Simulation summary

1. fluorite-type CoSi2 (Fm-3m), (111) slab, d_slab = 12.3 Å: AM05 work function 4.99 eV; vs experiment: CoSi2 (Fm-3m): work function = 4.62 eV (polycrystal)